Computed values

Q: What does SevenNet-0 (machine-learned potential) give for lead tantalum oxide (PbTaO<sub>3</sub>) in Pm-3m?
A: The shear modulus (Hill average) is 57.93 GPa, the Young's modulus (Hill average) is 157.1 GPa, the highest zone-centre vibration of the computed cell is 696.7 cm⁻¹, the Poisson's ratio (Hill average) is 0.356, the longitudinal speed of sound in a polycrystal is 4.950 km/s and the transverse speed of sound in a polycrystal is 2.340 km/s.

Task: estimate the PET-MAD-S 1.6+D3(BJ) (machine-learned potential) result for francium potassium iodide (Fr<sub>2</sub>KI<sub>3</sub>) in P-3m1 (P3m1 configuration, 33% heteroatomic pairs).
Answer: shear modulus (Hill average) 5.54 GPa, Young's modulus (Hill average) 14.06 GPa, elastic constant C11 14.69 GPa, elastic constant C12 5.36 GPa, elastic constant C13 8.51 GPa and elastic constant C33 20.58 GPa